First-principles data

Fe2OCl4 [C2/m] / r2SCAN / crystallographic density Dx: 2.86 g/cc / E_hull (compound itself excluded from the hull): 27 meV/atom / cohesive energy of the solid: 3.69 eV per atom
As2S3 [P4_132] / r2SCAN / crystallographic density Dx: 1.87 g/cc / E_hull (compound itself excluded from the hull): 41 meV/atom / cohesive energy of the solid: 3.05 eV per atom [experimental value: As2S3 (orpiment, P21/c): density = 3.43 g/cm³ (298 K); As2S3 (phase not stated): cohesive energy = 3.32 eV per atom (heats of formation)]
T′-type La3Ni2O6 / r2SCAN+U / crystallographic density Dx: 6.87 g/cc / E_hull (compound itself excluded from the hull): 121 meV/atom / total density of states (TDOS) at EF: 0.07 per eV per atom
Au2FNa3O4 [C2/m] / r2SCAN / crystallographic density Dx: 6.97 g/cc / E_hull (compound itself excluded from the hull): 21 meV/atom / cohesive energy of the solid: 3.52 eV per atom
InS3Sb [Pnma] / rev-vdW-DF2 / crystallographic density Dx: 4.64 g/cc
I6TcV [P4_2/m] / r2SCAN+rVV10 / crystallographic density Dx: 5.28 g/cc / E_hull (compound itself excluded from the hull): 16 meV/atom / cohesive energy of the solid: 3.01 eV per atom
YMnB4 [Cmmm] / r2SCAN / crystallographic density Dx: 5.31 g/cc / E_hull (compound itself excluded from the hull): -54 meV/atom / cohesive energy of the solid: 6.01 eV per atom / total density of states (TDOS) at EF: 0.23 per eV per atom
Cu2O4W [I4_1/a] / r2SCAN+U / crystallographic density Dx: 3.72 g/cc / E_hull (compound itself excluded from the hull): 185 meV/atom
GaTi6Zn [Fm-3m] / r2SCAN / crystallographic density Dx: 5.43 g/cc / E_hull (compound itself excluded from the hull): 5 meV/atom / cohesive energy of the solid: 4.29 eV per atom / total density of states (TDOS) at EF: 0.81 per eV per atom
AlPO4 [Fddd] / r2SCAN / crystallographic density Dx: 1.62 g/cc / E_hull (compound itself excluded from the hull): 21 meV/atom / cohesive energy of the solid: 5.90 eV per atom [experimental value: AlPO4 (trigonal, P3121): density = 2.56 g/cm³ (single crystal, 298 K)]
CsLi5S3 [C2/m] / PBE / crystallographic density Dx: 2.34 g/cc / E_hull (compound itself excluded from the hull): 46 meV/atom / cohesive energy of the solid: 3.25 eV per atom
IrSiTh [P6_3/mmc] / r2SCAN / crystallographic density Dx: 12.02 g/cc / cohesive energy of the solid: 6.99 eV per atom / total density of states (TDOS) at EF: 0.886 per eV per atom
Na2Co3Al2O9 [C2/m] / r2SCAN+U / crystallographic density Dx: 3.93 g/cc / E_hull (compound itself excluded from the hull): 75 meV/atom
CaGd2 [Fd-3m] / PBE / crystallographic density Dx: 5.33 g/cc / E_hull (compound itself excluded from the hull): 147 meV/atom / cohesive energy of the solid: 2.95 eV per atom / total density of states (TDOS) at EF: 1.68 per eV per atom
ScWC2 [P63/mmc] / r2SCAN / crystallographic density Dx: 9.48 g/cc / cohesive energy of the solid: 7.26 eV per atom / total density of states (TDOS) at EF: 0.74 per eV per atom
SrSeO3 [P21/m] / r2SCAN / crystallographic density Dx: 4.65 g/cc / E_hull (compound itself excluded from the hull): -129 meV/atom / cohesive energy of the solid: 4.62 eV per atom